- Mg2CdZnS4 (P4mm): DFT-PBE m$_{h}$* (harmonic average over directions) 0.500 m₀
- Ba$_{2}$HfO$_{6}$Pb (#123), -0.75% (001) biaxial strain: DFT-PBEsol (remark: doubtful) m$_{h}$* (harmonic average over directions) 0.561 m₀
- PtS$_{4}$Ti (#10): vdW-DF-C09 (remark: doubtful: the gap is so narrow that the bands may be inverted) m$_{h}$* (harmonic average over directions) 0.433 m₀
- AlGaO$_{3}$ (#161): LAK m$_{h}$* (harmonic average over directions) 1.570 m₀
- Cd5SSe2Te2 (Imm2): DFT (LDA) m$_{h}$* (harmonic average over directions) 0.110 m₀
- HfS$_{2}$ (hafnium disulphide), ultrathin sheet, +0.75% in-plane biaxial strain: MS2 m$_{h}$* (harmonic average over directions) 0.272 m₀, strain energy 1.026 meV atom⁻¹, avg. in-plane σ$_{2D}$ (tension > 0) 0.744 N/m
- LiO$_{6}$RbTa$_{2}$ (#160): DFT-PBEsol m$_{h}$* (harmonic average over directions) 1.533 m₀
- GeN$_{2}$Sn (#46): DFT-PBE m$_{h}$* (harmonic average over directions) 0.637 m₀